Calculated properties

At the PBEsol, Reuss's bound at 300 K level, skutterudite iridium triphosphide (Im-3, #204) shows a bulk modulus in the Reuss approximation at room temperature calculated with the PBEsol functional of 181.2 GPa.

According to vdW-DF-cx, TlHS (Pnma, #62) has a mean atomic volume of 20.4 Å^3/atom.